Simulation summary

compound, case, theory, remark, result
Mo(C6H6)(CO)3* + O* -> Mo(C6H6)(CO)2* + CO2* on Mo (110), -, optB88-vdW//rev-vdW-DF2, the same calculation in rev-vdW-DF2 missed its lab check, activation barrier from the separately adsorbed reactants 2.39 eV
SiBr3CH3* dissociation to SiBr2CH3* + Br* at the (110) surface of tungsten, -, harmonic transition-state theory on RPBE//rev-vdW-DF2, -, "log10 of the backward rate constant in s⁻¹ (300 °C, per site at unit coverages) -9.6; log10 of the reaction probability per collision from the gas (300 °C) -8.5"
dissociation of AlH(NH3) into Al(NH3) and H in the gas phase, -, ωB97M-V//ωB97X-D3(BJ), not checked against measurements; a structure keeps a stray imaginary mode, bond dissociation energy at 0 K 3.15 eV
Ti in place of one Pt atom in the top plane of the Pt(111) surface, -, r2SCAN+rVV10 on rescaled rev-vdW-DF2 geometries, the same calculation in rev-vdW-DF2 missed its lab check on pure metals, "substitution energy (Ti taken from solid Ti, Pt returned to solid Pt) -3.32 eV; segregation energy (from the like site 4.6 Å deep, negative if this site is favored) 0.97 eV"
InGaZnO4 quenched into the amorphous state at 3 K ps⁻¹, "O atom (neighbours Ga at 1.88 Å (which has 4 O), Zn at 2.00 Å (3 O), Zn at 2.10 Å (4 O), In at 2.18 Å (5 O); 2.97 Å from the defect) at an O vacancy (charge +2; the missing O was bonded to 1 In, 1 Ga and 2 Zn; nearest metals Zn at 2.2 Å, In at 2.5 Å, Ga at 2.7 Å, Zn at 3.0 Å and In at 3.5 Å), 1 eV broadening, energy scale calibrated to ZnO's measured peak", LAK with a full core hole on r2SCAN geometries, such values missed their lab check; a learned potential made the glass; includes a lasting rearrangement of the glass, onset of the O K-edge absorption (where the cross-section reaches 0.25 Mb) 532.30 eV; centroid of the O K-edge absorption (over 528 to 548 eV) 538.30 eV; peak energy of the O K-edge absorption (1st of 5 peaks) 533.4 eV; peak energy of the O K-edge absorption (2nd of 5 peaks) 535.5 eV; peak energy of the O K-edge absorption (3rd of 5 peaks) 537.5 eV; peak energy of the O K-edge absorption (4th of 5 peaks) 541.2 eV
"SiH(NMe2)3 adsorbed on hydroxylated wurtzite ZnO(10-10), with 3.0 terminal OH, 3.0 bridging OH and 3.0 H2O per nm²", "coverage 0.75 per nm², intact", ωB97M-V//r2SCAN+rVV10, not checked against measurements, adsorption energy (negative if bound) -0.82 eV
unsupported (-111) nanosheet comprising 5 cationic layers of m-ZrO2 (P21/c), with 4 × (O added as a peroxide) on each face per 44 Å² cell, r2SCAN+rVV10, not checked against measurements, mean bond length of peroxide O bound to 2 cations (at the surface) 2.17 Å; mean Bader charge of peroxide O bound to 2 cations (at the surface) -0.65 e; mean bond length of peroxide O bound to 3 cations (at the surface) 2.23 Å; mean Bader charge of peroxide O bound to 3 cations (at the surface) -0.74 e
"polar orthorhombic HfO2 whose cation sites are 3.12% La and 3.12% Sc, with 1.56% of the O sites vacant to compensate", "stress-free, one quasi-random Hf30LaScO63 cell", HSE, -, mean static permittivity (at fixed strain) 21.4; static permittivity along the long axis a (at fixed strain) 19.2; static permittivity along b (at fixed strain) 22.3; static permittivity along the polar axis c (at fixed strain) 22.7
Si–O bond cleavage in SiF3-OSi(OSiH3)3 (a cluster model of SiO2) by HF in aqueous solution, "3 further explicit waters, etchant at 1 mol/L, associative path", LC-ωPBE-D3(BJ)/SMD//B3LYP-D4, this method missed its lab check; the change with temperature is unreliable, "log10 of the Eyring rate per bond in s⁻¹ (80 °C, 1 mol/L of etchant) 6.4"
gas-phase dissociative ionization e⁻ + AlHMe → AlH + CH3⁺ + 2 e⁻, -, ωB97M-V//ωB97X-D3(BJ), not checked against measurements, thermochemical threshold energy at 0 K 11.57 eV
decomposition of chemisorbed or physisorbed AlBr2I to surface-bound AlBrI and Br on Al/Sc-terminated Al3Sc(111), -, harmonic transition-state theory on RPBE//rev-vdW-DF2, -, "log10 of the forward rate constant in s⁻¹ (200 °C) 9.1; log10 of the forward rate constant in s⁻¹ (300 °C) 9.7; log10 of the forward rate constant in s⁻¹ (400 °C) 10.1; log10 of the backward rate constant in s⁻¹ (300 °C, per site at unit coverages) 8.5; log10 of the reaction probability per collision from the gas (300 °C) 0.0"
gas-phase reaction P(OEt)3 → P(OEt)2 + OEt, -, ωB97M-V//PBE0-D3(BJ), not checked against measurements, bond dissociation enthalpy at 298 K 385.9 kJ/mol; Gibbs energy of reaction at 298 K and 1 bar 324 kJ/mol; Gibbs energy of reaction at 500 K and 1 bar 280 kJ/mol; Gibbs energy of reaction at 700 K and 1 bar 236 kJ/mol
the gas-phase dissociative ionization e⁻ + Ge(allyl)Cl3 → GeCl3⁺ + allyl + 2 e⁻, -, B2GP-PLYP-D3(BJ)//ωB97X-D3(BJ), not checked against measurements, thermochemical threshold energy at 0 K 11.20 eV
wurtzite BeO, "P-for-O substitution, charge -1, no free-carrier scattering, 1e20 defects/cm³, averaged over directions", PBEsol (partly with r2SCAN force constants) + T-matrix and Boltzmann transport, the same calculation in r2SCAN missed its lab check on dopants that give free carriers; the defect's scattering is probably a little low; the change in the bonds probably reaches beyond the atoms calculated, reduction of the lattice thermal conductivity at 300 K 52 %; added thermal resistivity at 300 K 2.9 m K/kW
gaseous Ir(C5Me5)(CO)⁻, "doublet, anion of: carbonyl(pentamethylcyclopentadienyl)iridium", ωB97X-D3(BJ), -, shortest Ir-C distance (center to ligand) 1.804 Å; longest Ir-C distance (center to ligand) 2.307 Å; C-Ir-C5Me5 angle 154 degrees
sublimation In3(C2H6Sb)3(Me)6(s) → In3(C2H6Sb)3(Me)6(g) (C2H6Sb has SMILES [CH3][Sb-][CH3]), "molecular crystal, space group P21/c, 4 formula units per primitive cell", PBE0-D4//rev-vdW-DF2, the same calculation in rev-vdW-DF2 missed its lab check on differences between like compounds, static sublimation energy (no vibrations) 148.1 kJ/mol; sublimation enthalpy at 298 K 144.0 kJ/mol; D4 dispersion part of the static sublimation energy 178.7 kJ/mol